Calculated properties

## SnCa2O4 [Pbam, orthorhombic]
DFT (r2SCAN) results
EFG V_zz (Ca): -3.12 ×10²¹ V/m²
asymmetry parameter η of the Ca EFG tensor: 0.58
magnitude of e²qQ/h at the Ca site: 3.08 MHz
highest-frequency Ca NQR line: 0.636 MHz
EFG V_zz (Sn): -13.1 ×10²¹ V/m²
asymmetry parameter η of the Sn EFG tensor: 0.77

## CuY2Ge4O12 [P-1, triclinic]
r²SCAN+U results
EFG V_zz (Y): -7.88 ×10²¹ V/m²
asymmetry parameter η of the Y EFG tensor: 0.86
EFG V_zz (Cu): -15.2 ×10²¹ V/m²
asymmetry parameter η of the Cu EFG tensor: 0.02
magnitude of e²qQ/h at the Cu site: 80.7 MHz
highest-frequency Cu NQR line: 40.3 MHz